Computed values

According to GGA-PBEsol, Ru3PtGeSi3 (space group P4mm) has a DOS within ~0.2 eV of EF of 0.407 states/eV per atom.
At the HSE level, BaFe2PAs (space group I4mm) (+0.75% [100] uniaxial strain) shows a DOS within ~0.2 eV of EF of 0.287 states/eV per atom.
According to HSE, Ga5N2AsSb2 (space group Cm) has a DOS within ~0.2 eV of EF of 0.077 states/eV per atom.
According to MS-PBEl, SrPt2Zn3 (space group P6/mmm) has a DOS within ~0.2 eV of EF of 0.340 states/eV per atom.
At the LDA (VWN) level, Hg2Ga2S3Te (space group P3m1) (under an applied pressure of 1 GPa) shows a DOS within ~0.2 eV of EF of 0.545 states/eV per atom.
According to GGA-PBEsol, CaInMnF6 (space group P312) (remark: doubtful) has a DOS within ~0.2 eV of EF of 0.431 states/eV per atom.
According to rev-vdW-DF2, ZrTa2Hf3 (space group P4/mmm) has a DOS within ~0.2 eV of EF of 1.729 states/eV per atom.
At the r²SCAN+rVV10 level, PtCu2 (space group P-62m) shows a DOS within ~0.2 eV of EF of 0.399 states/eV per atom.
According to r²SCAN-L, AgGeBi (space group P3m1) (remark: doubtful: the cell's symmetry or starting geometry may have kept it from a lower structure) has a DOS within ~0.2 eV of EF of 0.453 states/eV per atom and a Fermi velocity averaged over the Fermi surface of 7.873 10⁵ m/s.
At the AM05 level, BaLa2Ag (space group P4mm) shows a DOS within ~0.2 eV of EF of 1.264 states/eV per atom and a Fermi velocity averaged over the Fermi surface of 2.712 10⁵ m/s.
According to MS-PBEl, Zr3Nb3SiAs2 (space group P-62m) has a DOS within ~0.2 eV of EF of 1.214 states/eV per atom.
According to MVS, Sn2Cd2Se3Te (space group Pm) has a DOS within ~0.2 eV of EF of 0.071 states/eV per atom.